At the DFT-HSE06 level, the (11-20) surface of HfTeH2 (R3m) (8.9 Å film) shows a calculated energy gap of 1.52 eV.

According to DFT-r2SCAN, the (11-20) Cu1 Ni1 Sb2 surface (P-3m1, trigonal) (8.1 Å thin film) has a mean NN distance of 2.513 Å, a vertical distance between the film's topmost and bottommost nuclei of 6.096 Å and a shortest interatomic contact of 2.473 Å.

At the DFT-r2SCAN level, the (010) Al4 Co2 Ru3 Ta1 surface (Amm2, orthorhombic) (8.4 Å thin film) shows a DOS within ~0.2 eV of EF of 0.494 states/eV per atom, a spin polarization near the Fermi level of 7.82 % and a highest spin moment of any atom of 1.554 Bohr magnetons.

According to DFT-HSE06, Ba1 La8 Mg2 Sr1 (I4/mmm, tetragonal) has a calculated energy gap of 0.00 eV.

According to PET-OMat-S+D3(BJ) (machine-learned potential), neutral Se on the S site (Se_S) (site 2 of 2) in In3 S1 Se2 (P3m1, trigonal) (36-atom supercell, referenced to the pure elements) has an E_f of 0.19 eV.

According to DFT-r2SCAN, Cl3 K1 Tc1 (Cc, monoclinic) has a calculated max. energy gap near EF of 2.146 eV and a calculated electronic gap between occupied and empty levels of 2.146 eV.

According to DFT-PBEsol, Ba2Sn2S5O (I4/mmm) has a calculated energy gap of 0.00 eV.

At the PET-OMat-S+D3(BJ) (machine-learned potential) level, a neutral H interstitial in Hf4ZrSSe9 (P3m1) (45-atom cell, from the pure elements) shows an E_f of 0.91 eV.